Simulation summary

| crystal | case | functional | remark | quadrupole interaction constant C_Q of the ⁷¹Ga nucleus [MHz] |
|---|---|---|---|---|
| non-crystalline In-Ga oxide of metal composition In:Ga = 1:5 | Ga atom (bonded to 4 O; 3.60 Å from the defect) at an O vacancy holding one H (charge -1; as H on metal; the missing O was bonded to 1 In and 2 Ga; nearest metals Ga at 1.8 Å, In at 2.1 Å, Ga at 2.1 Å, Ga at 3.4 Å and Ga at 3.6 Å) | HSE06 on r2SCAN geometries | such values missed their lab check; a learned potential made the glass; metals trap two of the electrons, and in HSE06 such forms are almost never as stable as charge +1 | 23.8 |